First-principles data

According to PET-OMAD-S (machine-learned potential), ordered GaP0.2As0.6Sb0.2 (Imm2, no. 44) (remark: without LO-TO splitting) has an ω_max(Γ) of 332 cm⁻¹.
According to GGA-PBEsol, HfRe (Pm-3m) (remark: without LO-TO splitting) has an ω_max(Γ) of 175 cm⁻¹.
At the HSE level, Ca4Mg2BiAsSb2 (Pm, no. 6) (remark: without LO-TO splitting) shows an ω_max(Γ) of 296 cm⁻¹.
At the GGA-PBEsol level, NbCo5 (P-62m, no. 189) (remark: without LO-TO splitting) shows an ω_max(Γ) of 286 cm⁻¹.